{"formula": "Fr2VSe2S", "sg": "C2/m", "xc": "r2SCAN+rVV10", "mean atomic volume [Å³ per atom]": 37.0}
{"formula": "Th3Pd4", "sg": "R-3", "xc": "r2SCAN", "Re(ε) at 633 nm": -2.0, "dielectric loss factor ε″ at 633 nm wavelength": 16}
{"formula": "Y2Mn2Ga2C", "sg": "C2/m", "xc": "r2SCAN", "elastic stiffness constant C11 [GPa]": 161, "elastic stiffness constant C12 [GPa]": 49.0, "elastic stiffness constant C13 [GPa]": 32.2, "elastic stiffness constant C22 [GPa]": 140, "elastic stiffness constant C23 [GPa]": 76.1, "elastic stiffness constant C33 [GPa]": 150}
{"formula": "Cu₃S₂Cl₂", "sg": "P2/m", "xc": "r2SCAN", "density of states at the Fermi level [per eV per atom]": 0.34}